tetragonal Ba$_{3}$ZrTi$_{2}$O$_{9}$ (P4mm, tetragonal), +3% uniaxial strain parallel to [100] / DFT (PBEsol) / c-axis lattice parameter: 12.06 Å / density ρ: 6.052 g/cc / average nearest-neighbor distance ⟨d$_{NN}$⟩: 2.157 Å / minimum first-shell coordination distance d$_{min}$ of O: 1.889 Å / longest O bond length in the first coordination shell: 2.093 Å / average strain perpendicular to the loading direction: -0.774 %